DFT results

- aqueous [Zr(C6H12NO3)(OH)(H2O)], distorted octahedral, singlet, ligand bound by 3 alcohol O and 1 amine N; ligand, in any protonation state: triethanolamine: ωB97M-V/SMD//B3LYP-D4 with no outer waters lowest Wiberg bond order from Zr to the ligand's alcohol O 0.76, highest Wiberg bond order from Zr to the ligand's alcohol O 0.77, Wiberg bond order of the Zr–N(amine) bond 0.22, Wiberg bond index (WBI) between Zr and the hydroxo ligand 0.84, Wiberg bond index for Zr–O(aqua) 0.26